Task: estimate the DFT (PBEsol) result for Ti6HfNb2In3 (Cmmm) (+1.2% biaxial strain in the (001) plane).
Answer: average DOS within approximately ±0.4 eV of the Fermi level 1.210 states/eV per atom, strain energy 2.347 meV/atom and mean biaxial stress (tension positive) 1.777 GPa

Task: estimate the hybrid DFT (HSE06) result for ordered CuGaSe₁.₅Te₀.₅ (C2, No. 5).
Answer: atomic volume 23.5 Å³ per atom

Q: What does DFT-LDA give for Ni₅Co (Cmmm, No. 65) (at the lattice parameters of CoCu₅)?
A: The average DOS within approximately ±0.2 eV of the Fermi level is 1.611 states/eV per atom, the near-E_F spin polarization is -78.91 % and the maximum atom-resolved spin moment is 1.742 μ_B.

Q: What does DFT (r2SCAN) give for Sc₆Mg₂O (Fm-3m, No. 225)?
A: The atomic volume is 21.0 Å³ per atom.

Q: What does DFT (r2SCAN) give for SnRuLa (P4/nmm, No. 129)?
A: The ρλ product along [001] is 17.80 10⁻¹⁶ Ω m².

Q: What does DFT (r2SCAN) give for β-gallium oxide (pressurized to 5 GPa)?
A: The distance from gallium to the furthest atom in its first coordination sphere is 2.056 Å and the relative volume change is -2.655 %.

Task: estimate the hybrid DFT (HSE06) result for PbCaF₄ (P4/mmm, No. 123).
Answer: calculated energy gap 5.81 eV

Task: estimate the MACE-MPA-0 (machine-learned potential) result for GaIn₅N₅As (P3m1, No. 156).
Answer: compression modulus 96 GPa

Task: estimate the DFT (r2SCAN) result for NiAs-type barium oxide (P6₃/mmc, No. 194).
Answer: lattice parameter a 3.785 Å, unit-cell edge length c 6.615 Å, crystal density 6.204 g cm⁻³, mean nearest-neighbour distance 2.740 Å and min. NN distance for Ba 2.740 Å
In experiments on BaO (halite, Fm-3m), the density is 6.09 g/cm³ (calculated from molar volume).

Q: What does hybrid DFT (HSE06) give for Ni₂CuTa₄ (Cmmm, No. 65)?
A: The speed of sound (longitudinal, polycrystalline) is 4.978 km/s, the transverse sound velocity v_t of the polycrystalline aggregate is 2.754 km/s and the Debye temperature from elastic constants is 372.1 K.

Task: estimate the DFT (PBEsol) result for In4BP5 (I-4m2).
Answer: compression modulus 76 GPa

Task: estimate the AM05 result for CdSiF₆ (Fm-3m, No. 225).
Answer: ν (Hill average) 0.354